Q: What does r²SCAN give for WIrNi4 in F-43m?
A: The lattice parameter a is 6.539 Å, the calculated density is 14.51 g/cc, the average nearest-neighbor distance is 2.445 Å and the mean Ir–neighbor distance (16 nearest neighbors) is 2.741 Å.

Task: estimate the PBEsol result for neutral V_Fe in FeCo3Si4 in R3 (supercell of 32 atoms).
Answer: density of electronic states g(E) within roughly 0.4 eV on either side of the Fermi level 0.558 states/eV per atom, spin polarization around the Fermi energy -7.51 % and max. atomic spin moment m_s 0.178 μ_B

Task: estimate the HSE06 result for neutral V_Ti (next to 2 C and 4 N) in Ti4CrCN4 in C2/m (supercell of 30 atoms) (remark: not the ground state; doubtful: the average over energy may be far from the value at the Fermi level itself, and can even change the other way).
Answer: density of electronic states g(E) within roughly 0.4 eV on either side of the Fermi level 0.199 states/eV per atom

Q: What does HSE06 give for a (111)-oriented surface of Sc2Ni6B in Fm-3m (d_slab = 13.0 Å) (remark: doubtful: it includes the strain energy of another functional's geometry)?
A: The surface energy σ is 1.66 J/m².